3C-SiC (F-43m), Ru on C's site, neutral / HSE06 (remark: from a small supercell, whose images affect the defect strongly) / on-site force constant of Ru (in any direction) 26.6 eV/Å²
zinc-blende GeSi, substitutional Ru impurity at the Si site (RuSi), ordered model, neutral / r2SCAN / on-site force constant of Ru (in any direction) 17.0 eV/Å²
GaAs (gallium arsenide), substitutional Ru impurity at the Ga site (RuGa), charge +1 / r2SCAN / on-site force constant of Ru (in any direction) 16.9 eV/Å²
Si (silicon), substitutional Ru dopant (RuSi), neutral / r2SCAN / on-site force constant of Ru (in any direction) 17.5 eV/Å²
cubic C (carbon) (Fd-3m), substitutional Ru dopant (RuC), neutral / PBEsol (remark: from a small supercell, whose images affect the defect strongly) / on-site force constant of Ru (in any direction) 46.6 eV/Å²
Ge (germanium), substitutional Ru dopant (RuGe), neutral / PBEsol (remark: from a small supercell, whose images affect the defect strongly; the host's gap nearly or wholly closes in this functional; sensitive to a small gap between the defect's levels) / on-site force constant of Ru (in any direction) 16.7 eV/Å²
wurtzite AlN (P63mc), Ru on Al's site, charge +1 / HSE06 (remark: from a small supercell, whose images affect the defect strongly) / on-site force constant of Ru (softest direction) 14.7 eV/Å² / on-site force constant of Ru (intermediate direction) 27.4 eV/Å² / on-site force constant of Ru (stiffest direction) 27.4 eV/Å²